Simulation summary

Sc6CuZn3 intermetallic (P21/m, no. 11) by r2SCAN → average Bader volume of Sc 13.4 Å³, average Bader volume of Cu 29.8 Å³, average Bader volume of Zn 27.8 Å³
Y4Co3Ga16 intermetallic (P4/mmm, no. 123) by r2SCAN → modulus of rigidity (G) 65.5 GPa, Young's modulus of elasticity 160 GPa, Poisson's ratio 0.22, ρ 6.95 g/cc, inverse volume compressibility 96.7 GPa, elastic anisotropy index Aᵁ 0.12
cesium silver magnesium fluoride Cs2AgMgF6 (P4/mmm, no. 123) by r2SCAN → main component Vzz of the EFG tensor at Cs 2.64 ×10²¹ V/m², quadrupole asymmetry parameter for cesium 0.00, absolute value of eQV_zz/h at the cesium nucleus 0.219 MHz, highest zero-field quadrupole resonance frequency of the Cs nuclei 0.047 MHz, main component Vzz of the EFG tensor at Ag -16.8 ×10²¹ V/m², quadrupole asymmetry parameter for silver 0.00
CaAu3Al7 intermetallic (R-3c, no. 167) by r2SCAN → first-neighbor distance r(Au–Al) 2.59 Å, first-neighbor distance r(Ca–Au) 3.24 Å
lanthanum cobalt silicide La2CoSi (Amm2, no. 38) by r2SCAN → formation energy -0.38 eV per atom
copper aluminum germanide Cu5AlGe (P4/mmm, no. 123) by r2SCAN → average partial charge on copper by Bader partitioning -0.28 e, average partial charge on aluminum by Bader partitioning 1.50 e, average partial charge on germanium by Bader partitioning -0.12 e
Sr2NiAsO6 (Fm-3m, no. 225) by HSE06 → calculated minimum vertical gap between the valence and conduction bands 0.45 eV
lithium molybdenum bromide LiMoBr6 (C2/m, no. 12) by r2SCAN+U+rVV10 → average Bader volume of Li 3.8 Å³, average Bader volume of Mo 13.0 Å³, average Bader volume of Br 33.9 Å³